First-principles data

A Ga atom (neighbours O at 1.85, 1.92 and 1.94 Å; nearest metal Ga at 2.99 Å; 3.69 Å from the defect) with the most spin in its sphere at an O vacancy holding one H (charge 0; as H on metal; the missing O was bonded to 1 In and 2 Ga; nearest metals Ga at 1.8 Å, Ga at 2.2 Å, In at 2.4 Å, In at 3.2 Å and In at 3.7 Å) in InGaZnO₄ quenched into the amorphous state at 3 K ps⁻¹ was studied in HSE06 on r2SCAN geometries (remark: a learned potential made the glass; it may ionize in a larger cell; this form is never the stable one in HSE06), where its atomic s spin population ρ_s in the PAW sphere equals 0.210 electrons, its spin-up minus spin-down p occupancy of the atom's PAW sphere equals 0.106 electrons and its l = 2 spin population in the atom's PAW augmentation sphere equals 0.004 electrons.